DFT results

Task: estimate the r2SCAN result for a substitutional germanium impurity at the aluminum site (GeAl) (7-fold site) in Mg₃Ag₂Al₇ (R-3m, #166) (1 in 28).
Answer: mean distance between the dopant and its 7 nearest neighbours 2.735 angstrom